Computed values

## strontium dichloride in P3̄m1
LDA results
total energy with respect to the P63/mmc structure: -25.69 meV atom⁻¹

## BaTiAs2 in P63/mmc
vdW-DF2 results
DOS near E_F (about ±0.2 eV): 0.324 states/eV per atom

## Hf3Nb3Pt2 in Pmm2, -4.5% uniaxial strain along [010], other dimensions held
rev-vdW-DF2 results
DOS near E_F (about ±0.2 eV): 0.631 states/eV per atom

## Zr₃Ga₃Al₂ in Pmmm, ε_biax = +0.75% in the (100) plane
PET-OMat-S (machine-learned potential) results
volume: 18.6 Å^3/atom

## Pb2FeNbO6 in Fm-3m, +1.6% uniaxial strain along [110]
optB86b-vdW+SOC results
remark: not the ground state
DOS near E_F (about ±0.2 eV): 0.173 states/eV per atom
maximum atom-resolved spin moment: 3.928 Bohr magnetons
maximum absolute site-resolved orbital moment m_orb: 0.027 Bohr magnetons
observed: unstrained PbFe0.5Nb0.5O3 (alloy, rhombohedral perovskite, R3): ordered moment 2.55 μB (polycrystal, for Fe, 4.2 K, neutron diffraction)

## MnAu4In3 in I4/mmm
r2SCAN results
remark: doubtful: it includes the strain energy of another functional's geometry
enthalpy of formation: -0.17 eV atom⁻¹

## ScTi₃Bi₂P₂ in P3̄m1, P3m1 ordering, 2% unlike pairs
rMS-RPBEl results
remark: doubtful: a label or description may not fit the structure that was computed
DOS near E_F (about ±0.4 eV): 0.559 states/eV per atom

## FeCo2Al3 in I4/mmm, I4/mmm order with 56% unlike pairs
MACE-MPA-0 (machine-learned potential) results
energy relative to the P4/mmm ordering: -7.591 meV atom⁻¹

## Pb₂TiSnO₆ in Fm3̄m
MACE-MPA-0 (machine-learned potential) results
enthalpy of formation: -1.98 eV atom⁻¹

## Nb3VC3 in R3m
MACE-MPA-0 (machine-learned potential) results
remark: without LO-TO splitting
ω_max(Γ): 632 1/cm

## TaAl₂ in P6₄22
RPA@r2SCAN results
enthalpy of formation: -0.08 eV atom⁻¹

## CdWSe₄ in P2/c
PBEsol results
⟨d⟩ from the Cd site to its 6 NNs: 2.790 Å